Simulation summary

[GGA-PBE] silicon dioxide (SiO2) in C2, #5: computed VBM–CBM gap = 5.64 eV [experiment: SiO2 (phase not stated): band gap = 9.0 eV (300 K)]